r2SCAN+U predicts that BiNiCrO5 (P-1) has a Ni local moment of 1.68 μB and a Cr local moment of -0.75 μB. r2SCAN+U predicts that RbSrTiF6 (Imma, no. 74) has a Ti local moment of 0.71 μB. r2SCAN+U predicts that AgNiPtO4 (Imma, no. 74) has an Ag local moment of -0.15 μB, a Ni local moment of 1.41 μB and a Pt local moment of -0.07 μB. r2SCAN predicts that YSc3 (Pmm2, no. 25) has an Y local moment of 0.29 μB. r2SCAN predicts that Sr2ZnGeN (P2_1/m, no. 11) has a Ge local moment of 0.06 μB. r2SCAN+rVV10 gives Na2AcPuTe4 (P2/m, no. 10) a Pu local moment of 4.98 μB. r2SCAN gives NiPd3 (Cmcm, no. 63) a Ni local moment of 1.19 μB. r2SCAN gives NiPd8Ag2 (C2/m, no. 12) a Ni local moment of 1.29 μB. r2SCAN predicts that AmS2 (P2_1/c, no. 14) has an Am local moment of 5.96 μB. r2SCAN+U+rVV10 gives KScVCl6 (P-31c, no. 163) a V local moment of 2.49 μB. r2SCAN predicts that Ti5NiPd4 (P4/mmm) has a Ni local moment of 0.34 μB. r2SCAN predicts that MnFe3Pt12 (P4/mmm, no. 123) has a Mn local moment of -4.11 μB. r2SCAN gives Ni5Rh2 (C2/c) a Rh local moment of 0.96 μB. r2SCAN+rVV10 gives C24H24O18Yb2 (P-1, no. 2) an Yb local moment of 0.95 μB. r2SCAN+rVV10 predicts that KCuOsBr6 (P312, no. 149) has a Cu local moment of 0.32 μB, an Os local moment of 0.94 μB and a Br local moment of 0.06 μB. r2SCAN gives Fe3Pt (Pm-3n, no. 223) a Fe local moment of 3.05 μB and a Pt local moment of 0.51 μB. When Fe3Pt (Cu3Au type, Pm-3m) is measured, the ordered moment is 2.7 μB (for Fe, 4.2 K, atomically ordered) and the ordered moment is 0.5 μB (for Pt, 4.2 K, atomically ordered). r2SCAN+U gives Rb2Fe(SO4)2·6H2O (P21/c) a Fe local moment of 3.48 μB. r2SCAN gives V4CoRu5 (P4/mmm, no. 123) a Co local moment of 2.19 μB. r2SCAN gives CaTa2F11 (Ibam, no. 72) a Ta local moment of 0.20 μB. r2SCAN+U predicts that GaCrAsO6 (P4_2nm, no. 102) has a Cr local moment of 1.76 μB. r2SCAN gives MnSc7Cl12 (R-3, no. 148) a Mn local moment of -0.42 μB. r2SCAN+U gives La2FeO5 (Pnma, no. 62) a Fe local moment of 3.24 μB. r2SCAN+U+rVV10 predicts that Na2PbVCl6 (R3, no. 146) has a V local moment of 2.51 μB. r2SCAN gives Tl2Cu2NpS4 (C2/m, no. 12) a Cu local moment of -0.04 μB and a Np local moment of 3.00 μB. r2SCAN+rVV10 predicts that C11H16Cl3N3OV (P2_1, no. 4) has a V local moment of 0.67 μB and an O local moment of -0.12 μB. r2SCAN+U+rVV10 predicts that Tl2MoOF5 (I4mm, no. 107) has a Mo local moment of 0.46 μB and an O local moment of -0.09 μB. r2SCAN+rVV10 predicts that PbEuI4 (C2/m, no. 12) has a Eu local moment of 6.93 μB. r2SCAN+rVV10 gives Cs2Np2SeS3 (P3m1) a Se local moment of -0.04 μB. r2SCAN+rVV10 predicts that RbNpCl4 (C2/c, no. 15) has a Np local moment of 3.70 μB. r2SCAN gives YSc3Fe8 (R3m) an Y local moment of -0.52 μB. r2SCAN predicts that MoFe14Si (Cmmm, no. 65) has a Mo local moment of -0.59 μB and a Si local moment of -0.10 μB. r2SCAN predicts that La2CrNpS6 (P2_1/c, no. 14) has a Cr local moment of 2.88 μB and a Np local moment of 3.49 μB.